{"compound": "GaN (gallium nitride)", "system": "pair made of a beryllium atom occupying a gallium lattice site and a manganese atom occupying a gallium lattice site, charge +1, spin 1, about Cs symmetry, nucleus: Mn with 4 N at 1.72 to 1.84 Å, part of the defect and with the most spin", "method": "hybrid DFT (HSE06)", "remark": "transition-metal guests' couplings missed their lab check; the orbital term is left out, and may be large", "isotropic part of the manganese-55 hyperfine interaction [MHz]": -78.5, "⁵⁵Mn anisotropic hyperfine coupling b (A∥ = a + 2b) [MHz]": -26.4}